DFT results

DFT-r2SCAN predicts that Sc2Ir3Al (No. 65) has a calculated density of 12.41 g/cm³, an energy above the lowest-energy combination of other phases of 29 meV per atom, an E_coh of 6.58 eV atom⁻¹ and a D(EF) of 0.08 per eV per atom. DFT-r2SCAN gives HfTa5C5 (No. 8) a calculated density of 14.14 g/cm³, an energy above the lowest-energy combination of other phases of -3 meV per atom, an E_coh of 8.45 eV atom⁻¹ and a D(EF) of 0.29 per eV per atom. DFT-r2SCAN predicts that RbTiNbO5 (No. 62) has a calculated density of 4.35 g/cm³, an energy above the lowest-energy combination of other phases of -18 meV per atom and an E_coh of 6.24 eV atom⁻¹. r2SCAN+rVV10 predicts that Mg3ZnTe4 (No. 215) has a calculated density of 4.20 g/cm³, an energy above the lowest-energy combination of other phases of 15 meV per atom and an E_coh of 3.03 eV atom⁻¹.